Simulation summary

| compound | functional | remark | migration activation energy E_m of interstitial(cy) Zn parallel to [14̄5] [eV] |
|---|---|---|---|
| Zn diffusing along the Σ7 (321) grain boundary with symmetric tilt about [1̄11] in face-centred cubic Rh | DFT-r2SCAN | this method missed its lab check; may depend on the cell's width | 1.73 |